DFT results

| crystal | symmetry | method | result | lab value |
|---|---|---|---|---|
| NiB₂ | Pmmn | GGA-PBE | calculated band gap 0.00 eV | - |
| B1 ZrC | - | GGA-PBEsol | density 6.74 g/cm³; states at Fermi level 0.15 per eV per atom | density 6.6 g/cm³ (cubic face-centered) |